DFT results

| formula | space group | functional | result |
|---|---|---|---|
| (110)-oriented Al$_{2}$Ba$_{4}$NaB$_{8}$O$_{18}$Br$_{3}$ surface | P4$_{2}$nm | r2SCAN | ionization energy 6.45 eV |
| Al$_{2}$Cu$_{4}$Ti$_{3}$ | Cmcm | r2SCAN | largest atomic moment 1.04 μB; magnetisation 0.39 T; size of the spin polarisation at Fermi level 3 %; lead of parallel spins over the best other order 42 meV per magnetic atom |
| RuAl$_{6}$Lu$_{17}$O$_{36}$ | P1 | r2SCAN | theoretical band gap 1.06 eV |
| Zn2VO4 | Imma | HSE06 | theoretical band gap 2.95 eV |